Calculations on intermetallic Ti₄CoBi₂ (I4/mcm, no. 140) with DFT (r2SCAN) yield a normalized volume derivative of the magnetic moment, (V/M)(dM/dV) of 5.15 and a B of 85.3 GPa.

Calculations on the barium ruthenium oxide Ba₆Ru₃O₁₄ (P3, no. 143) with DFT (r2SCAN) yield a formation energy from the elements of -2.13 eV per atom.

Calculations on Sr5Mg4Ag (P4/mmm) with DFT (r2SCAN) yield a shortest Sr–Ag bond length of 3.44 angstrom and a shortest Sr–Mg bond length of 3.60 angstrom.

With DFT (r2SCAN), we obtain for intermetallic LaAu₂ZnAl₂ (P3̄m1, no. 164) a ħω_p of 5.09 eV, a vF,rms of 6.18 ×10⁵ m/s, a ρ·λ of 12.7 ×10⁻¹⁶ Ω m², a plasma frequency along the direction where it is lowest of 3.60 eV, a largest principal plasma frequency of 5.68 eV and a figure of merit ρλ along the optimal transport axis of 10.7 ×10⁻¹⁶ Ω m².

Calculations on the nickel cobalt tin fluoride NiCoSnF₆ (P312, no. 149) with r²SCAN+U yield a Ni-site μ_spin magnitude (incl. SOC) of 1.75 μ_B and a Co-site μ_spin magnitude (incl. SOC) of 2.64 μ_B.

Calculations on the cesium neptunium vanadium bromide CsNpVBr₆ (P312, no. 149) with r²SCAN+U+rVV10 yield a formation energy from the elements of -1.68 eV per atom.

With DFT (r2SCAN), we obtain for the calcium iridium silicide Ca₂Ir₂Si (C2/c, no. 15) an unscreened Drude plasma frequency ħω_p of 2.48 eV, a minimum principal-axis bare plasma energy ħω_p,min of 1.51 eV, a lowest plasmon excitation energy of 13.77 eV, a solar-weighted absorptance of an optically thick sample of 53 %, a daylight transmittance of a 10 nm film of 33 % and an energy width ΔE of the hyperbolic window of 0.00 eV.

Calculations on ZnMnSnO4 (P4122) with r²SCAN+U yield an energy separation to the next valence band of the same spin of 0.00 eV.

With DFT (r2SCAN), we obtain for Cu₆MgOF₁₁ (P1, no. 1) a magnetic polarization J of 0.26 T and a Fermi-level spin polarization of -100 %.

Calculations on Gd(TeO₃)F (P2₁/m, no. 11) with hybrid DFT (HSE06) yield a calculated bandgap of 4.48 eV.

With DFT (r2SCAN), we obtain for Nb2MoCr (P4/mmm) a Nb 4d electron count per atom (filled states) of 4.2, an occupied Nb 4d band center relative to the Fermi level of -2.12 eV, a Mo 4d electron count per atom (filled states) of 5.3, an occupied Mo 4d band center relative to the Fermi level of -2.05 eV, a Cr 3d electron count per atom (filled states) of 5.1 and an occupied Cr 3d band center relative to the Fermi level of -1.61 eV.

Calculations on Sr2NiRhO6 (P21/c) with r²SCAN+U yield a calculated smallest direct gap of 0.66 eV.

Calculations on the potassium beryllium telluride K₂BeTe₂ (Ibam, no. 72) with r²SCAN+rVV10 yield an elastic stiffness C11 of 38.3 GPa, an elastic stiffness C12 of 12.6 GPa, an elastic stiffness C13 of 11.6 GPa, an elastic stiffness C22 of 46.6 GPa, an elastic stiffness C23 of 6.0 GPa and an elastic stiffness C33 of 58.1 GPa.

With r²SCAN+rVV10 shifted to the HSE06 gap, we obtain for lithium hexahydroxyplatinate (P3̄, no. 147) a threshold energy for direct absorption of 1 per micrometer of 4.88 eV, a calculated optical absorption onset relative to Eg of 0.35 eV, a threshold energy for direct absorption of 10 per micrometer of 5.06 eV, a direct absorption coefficient at 589 nm of 0.00 per μm and an ideal solar cell efficiency for a 0.5 μm thick absorber with direct absorption only of 0.0 %.

With DFT (r2SCAN), we obtain for the calcium plutonium iridium oxide CaPuIrO₆ (P3̄1c, no. 163) a calculated bandgap of 0.19 eV.

Calculations on C₂₈H₂₄N₂O₂S (C2, no. 5) with r²SCAN+rVV10 yield a distance to the convex hull of 192 meV atom⁻¹, a crystal binding energy relative to isolated atoms of 5.15 eV per atom and a mass per unit volume of 1.40 g/cm^3.

With r²SCAN+rVV10, we obtain for the barium copper silver antimonide Ba₂Cu₃AgSb₄ (P4̄m2, no. 115) an average interband contribution to Im(ε) in the 800–2500 nm range of 15.

Calculations on intermetallic Sc₂Co₂CuZn₅ (P4/mbm, no. 127) with DFT (r2SCAN) yield a Sc 3d electron count per atom (filled states) of 2.2, an occupied Sc 3d band center relative to the Fermi level of -1.95 eV, a Co 3d electron count per atom (filled states) of 8.1, an occupied Co 3d band center relative to the Fermi level of -1.79 eV, a Cu 3d electron count per atom (filled states) of 9.8 and an occupied Cu 3d band center relative to the Fermi level of -3.04 eV.

Calculations on the potassium mercury fluoride K₂HgF₄ (Fdd2, no. 43) with DFT (r2SCAN) yield a formation energy from the elements of -2.38 eV per atom.

Calculations on the potassium silver gold fluoride KAgAu₂F₈ (I4̄, no. 82) with DFT (r2SCAN) yield a formation energy from the elements of -1.58 eV per atom.

Calculations on the sodium barium neptunium oxide NaBa₃NpO₆ (R3̄c, no. 167) with DFT (r2SCAN) yield a magnetic polarization J of 0.12 T.

Calculations on SrMnPoO6 (P312) with DFT (r2SCAN) yield an average net Bader charge per Sr atom of 1.71 e, an average net Bader charge per Mn atom of 2.00 e, an average net Bader charge per Po atom of 2.96 e and an average net Bader charge per O atom of -1.11 e.

Calculations on LiCm₂IrO₆ (P2₁/c, no. 14) with DFT (r2SCAN) yield a curium 6d projected DOS at the Fermi energy per eV per curium atom of 0.034, a curium 5f projected DOS at the Fermi energy per eV per curium atom of 0.056, an orbital-resolved DOS at EF for Ir 5d (eV⁻¹ per Ir atom) of 0.81 and an orbital-resolved DOS at EF for O 2p (eV⁻¹ per O atom) of 0.10.

With hybrid DFT (HSE06), we obtain for intermetallic CrAl₃ (Pmmn, no. 59) a calculated bandgap of 0.00 eV.

With DFT (r2SCAN), we obtain for dimanganese trisulfide (C2/m, no. 12) a magnetic moment per atom of 1.60 μB/atom.

Calculations on intermetallic MgFeRh₁₄ (P4/mmm, no. 123) with DFT (r2SCAN) yield an electronic DOS at the Fermi energy of 1.05 per eV per atom.

With DFT (r2SCAN), we obtain for intermetallic MnCuZn₄ (P4/mmm, no. 123) a m(Mn) of 3.82 μ_B.

With r²SCAN+rVV10, we obtain for C₄H₈Cl₄N₃O₂P₃ (Cc, no. 9) an O 2p electron count per atom (filled states) of 4.8, a centroid of the occupied O 2p PDOS (E_VBM = 0) of -3.81 eV, a N 2p electron count per atom (filled states) of 4.4, a centroid of the occupied N 2p PDOS (E_VBM = 0) of -2.62 eV, a Cl 3p electron count per atom (filled states) of 5.2 and a centroid of the occupied Cl 3p PDOS (E_VBM = 0) of -2.64 eV.

With DFT (r2SCAN), we obtain for Ni2PdBi4 (C2/m) an energy width ΔE of the hyperbolic window of 0.00 eV and an average interband contribution to Im(ε) in the 800–2500 nm range of 52.

Calculations on the gold zinc germanide Au₁₂Zn₆Ge (R3̄, no. 148) with DFT (r2SCAN) yield a formation energy from the elements of -0.11 eV per atom.

Calculations on the scandium rhodium antimonide Sc₂Rh₅Sb (Pbam, no. 55) with DFT (r2SCAN) yield a ρλ figure of merit along the worst transport axis of 26.2 ×10⁻¹⁶ Ω m².

With r²SCAN+U, we obtain for CaCuF4 (I41/a) a Cu quadrupolar coupling constant CQ (absolute value) of 121 MHz, a max. NQR freq. (Cu) of 60.4 MHz, a principal EFG component Vzz at the F site of 8.58 ×10²¹ V/m² and a F quadrupolar asymmetry parameter ηQ of 0.32.